Task: estimate the r²SCAN+U result for Ni3(PO4)(P2O7) (P2_1/c, monoclinic).
Answer: ΔHf -1.97 eV per atom